First-principles data

Crystal & Symmetry & Case & Theory & Remark & Result \\
\hline
Fe-Co-Pt compound FeCo3Pt & P21/m, no. 11 & - & r2SCAN & - & shortest Co–X distance (X in the first shell) 2.440 Å; maximum first-shell bond length around cobalt 2.862 Å \\
Co2Pt3Ni2 & I4mm & +2.4% uniaxial strain along [110], other dimensions held & r2SCAN & doubtful: the cells may be in different spin or electronic states, so their differences needn't come from the stated change & shortest Co–X distance (X in the first shell) 2.437 Å \\
CoPd4In3 & P2/m & - & PBEsol & - & shortest Co–X distance (X in the first shell) 2.695 Å; maximum first-shell bond length around cobalt 2.912 Å \\
ScTaCoSi2 & C2/m & - & r2SCAN & - & shortest Co–X distance (X in the first shell) 2.217 Å; maximum first-shell bond length around cobalt 2.301 Å \\
Co-Ag-Cu compound Co3Ag4Cu & P2/m, no. 10 & - & PBEsol & - & shortest Co–X distance (X in the first shell) 2.467 Å; maximum first-shell bond length around cobalt 2.801 Å \\
Co-Cu-Ni compound Co3CuNi4 & Cm, no. 8 & - & r2SCAN & - & shortest Co–X distance (X in the first shell) 2.397 Å; maximum first-shell bond length around cobalt 2.513 Å \\
C16Co3CrNO14 & P21/m, no. 11 & - & r²SCAN+rVV10 & - & shortest Co–X distance (X in the first shell) 1.755 Å; maximum first-shell bond length around cobalt 1.892 Å \\
Fe2Co7Pt3 & Cm & - & PBEsol & - & shortest Co–X distance (X in the first shell) 2.397 Å; maximum first-shell bond length around cobalt 2.804 Å \\